DFT results

At the r2SCAN level, orthorhombic ordered Sn0.5Ge0.25Si0.25 [Pmm2] (+2% (001) biaxial strain, out-of-plane dimension fixed) (remark: doubtful) shows a density of states within about 0.2 eV of the Fermi level of 0.035 states/eV per atom.